Calculations on monoclinic LaO2 in C2/m, monoclinic with DFT-PBEsol yield a calculated energy band gap of 3.32 eV.
With DFT-HSE06, we obtain for trigonal Ga3AlAs4 in P3m1, trigonal a calculated energy band gap of 1.48 eV. Measurements on Ga0.75Al0.25As (alloy, F-43m) find a band gap of 1.81 eV (film, 300 K, direct, reflectivity).
With DFT-HSE06, we obtain for Nb2Ta3Mo4 in P-3m1 a calculated energy band gap of 0.00 eV.
Calculations on orthorhombic Nb3Al2Mo3 in Immm, orthorhombic with DFT (LDA) yield a calculated energy band gap of 0.00 eV.